Simulation summary

Within HSE06, CrF₄K₆MoO₇ (space group P3m1, trigonal) is found to have a calculated min. direct gap of 4.65 eV.
CsMnCl3 (space group R-3m) was studied in r²SCAN+U, where its calculated min. direct gap equals 4.54 eV.
HoSF (space group P4/nmm) was studied in HSE06 (remark: 4f levels left out), where its calculated min. direct gap equals 2.12 eV.